Simulation summary

Formula  Symmetry  Theory  Result
MnIrGe  P-62m, No. 189  r2SCAN meta-GGA  Ge 4p orbital occupancy per atom 3.2; normalized first moment of the occupied Ge 4p projected density of states about E_F -4.50 eV
K2Zn3RuF12  R-3m  r2SCAN meta-GGA  saturation magnetisation μ_0M_s 0.083 T
K2ZrTe3O12  R-3m, No. 166  r2SCAN meta-GGA  first-neighbor distance r(Te–O) 1.87 Å; first-neighbor distance r(Zr–O) 2.07 Å; first-neighbor distance r(K–O) 3.14 Å
CsRb3Cr2O8  P-3m1, No. 164  r2SCAN meta-GGA  mean Bader charge on cesium atoms 0.89 e; mean Bader charge on rubidium atoms 0.89 e; mean Bader charge on chromium atoms 2.17 e; mean Bader charge on oxygen atoms -0.99 e
KSb4F13  I4/m, No. 87  r2SCAN meta-GGA  r2SCAN gap without SOC 5.15 eV
PbIn2PuO8  Cmmm, No. 65  r2SCAN meta-GGA  absolute local spin moment on Pu including SOC 1.94 μB
VRuIrAl  F-43m  r2SCAN meta-GGA  DOS at the Fermi level (SOC included) 0.64 per eV per atom; cohesive energy with SOC 5.91 eV atom⁻¹
ScInCrCl6  C2, No. 5  r2SCAN+U+rVV10  energy above hull (E_hull) 24 meV/atom; density 2.84 g/cm^3
ScAgAu2Ga2  P-3m1, No. 164  r2SCAN meta-GGA  calculated band gap in the presence of spin-orbit coupling 0.00 eV
MgGa2SiN4  I-42m, No. 121  r2SCAN meta-GGA  elastic constant C11 300 GPa; elastic constant C12 133 GPa; elastic constant C13 158 GPa; elastic constant C33 250 GPa; elastic constant C44 169 GPa; elastic constant C66 146 GPa
Ca4PtGa3  Pmm2, No. 25  r2SCAN meta-GGA  product of resistivity and electron mean free path along the least favourable axis 55.0 ×10⁻¹⁶ Ω m²
In2CrF5  P-1, No. 2  r2SCAN+U  elastic constant C45 0.3 GPa; elastic constant C46 -1.3 GPa; elastic constant C56 2.7 GPa
Na2Li2OsO6  P-31m  r2SCAN meta-GGA  cohesive energy with SOC 4.35 eV atom⁻¹
Sr3LaIr8  R3m, No. 160  r2SCAN meta-GGA  mean Sr Bader volume 15.6 Å^3; mean La Bader volume 19.0 Å^3; mean Ir Bader volume 20.3 Å^3
Sc2Re3Al  P63/mmc, No. 194  r2SCAN meta-GGA  unscreened free-carrier plasma energy ħω_p 4.40 eV; lowest bare plasma energy over all polarisations 3.58 eV; lowest plasmon frequency 19.48 eV; total solar absorptance of an opaque surface 42 %; daylight transmittance of a 10 nm film 15 %; width of the hyperbolic frequency range 0.00 eV
Cs2P2S6  Immm, No. 71  r2SCAN+rVV10  B_0 12 GPa
AgBiPtS3  P212121, No. 19  r2SCAN meta-GGA  effective electron mass in the c direction 0.52 m_0; electron effective mass along [010] 0.74 m_0; electron effective mass along a 1.8 m_0
CdZnSn2As4  I-4  r2SCAN + spin-orbit coupling  valence-band spin-splitting energy 1 meV; spin-orbit-induced spin splitting in the conduction band 1 meV; linear spin-splitting coefficient of the conduction band 0.38 eV Å
LaMgIn5  P4/mmm, No. 123  r2SCAN meta-GGA  volume per atom 26.9 Å³/atom
CH6ClNO  Pbcm, No. 57  r2SCAN+rVV10 shifted to the HSE06 gap  direct absorption edge (α = 1 μm⁻¹) 6.98 eV; calculated energy difference ΔE (absorption onset minus band gap) 0.07 eV; direct absorption edge (α = 10 μm⁻¹) 7.56 eV; absorption coefficient at 589 nm from direct transitions 0.00 per μm; η_max of an ideal 0.5 μm thick solar cell (direct transitions only) 0.0 %
Y2Nb2C3  C2/m  r2SCAN meta-GGA  interband ε_2 at 0.5 eV 14; interband ε_2 at 0.75 eV 24; interband ε_2 at 1 eV 26; interband ε_2 at 1.25 eV 20; interband ε_2 at 1.5 eV 18; interband ε_2 at 2 eV 14
Ni8Ge2P  Immm, No. 71  r2SCAN meta-GGA  mean Bader charge on nickel atoms 0.00 e; mean Bader charge on germanium atoms 0.13 e; mean Bader charge on phosphorus atoms -0.29 e
CoOs(NH3)6(SCN)6  P-1, No. 2  r2SCAN+rVV10  m*_h (17° off [1−10]) 18 m_0
K3Ba2PaO6  C2/m, No. 12  HSE06 hybrid DFT  calculated E_g^dir 4.96 eV; calculated band gap in the presence of spin-orbit coupling 4.67 eV; calculated spin-orbit-corrected direct band-gap energy 4.73 eV
TiNbCAs  P-6m2, No. 187  r2SCAN meta-GGA  unscreened free-carrier plasma energy ħω_p 2.34 eV; lowest bare plasma energy over all polarisations 2.19 eV; lowest plasmon frequency 21.12 eV; total solar absorptance of an opaque surface 45 %; daylight transmittance of a 10 nm film 24 %; width of the hyperbolic frequency range 0.00 eV
Hf6IrN  P-1, No. 2  r2SCAN meta-GGA  orbital-resolved DOS at E_F for Hf 5d (eV⁻¹ per Hf atom) 0.50; orbital-resolved DOS at E_F for Ir 5d (eV⁻¹ per Ir atom) 0.22; orbital-resolved DOS at E_F for N 2p (eV⁻¹ per N atom) 0.038
MoRh2Cu  Pmmn, No. 59  r2SCAN meta-GGA  volume per atom 13.6 Å³/atom
La2Rh4AgSn3  P-4m2, No. 115  r2SCAN meta-GGA  volume-specific absorption cross-section σ_abs/V of a small sphere in H₂O (400–700 nm) 19 μm²/μm³; volume-specific absorption cross-section σ_abs/V of a small sphere in H₂O (700–1350 nm) 6.3 μm²/μm³
V2Rh5Pt  Amm2, No. 38  r2SCAN meta-GGA  reflectance at 450 nm 73 %; reflectance at 550 nm 73 %; reflectance at 633 nm 72 %; reflectance at 650 nm 71 %
C18H12N4O4  P-1, No. 2  r2SCAN+rVV10  mean C Bader volume 8.7 Å^3; mean H Bader volume 6.0 Å^3; mean O Bader volume 18.4 Å^3; mean N Bader volume 13.7 Å^3
Tb3In5S12  P21/m, No. 11  r2SCAN meta-GGA  first-neighbor distance r(In–S) 2.46 Å; first-neighbor distance r(Tb–S) 2.72 Å
Ta3Rh4Pd  Pmma, No. 51  r2SCAN meta-GGA  volume per atom 15.2 Å³/atom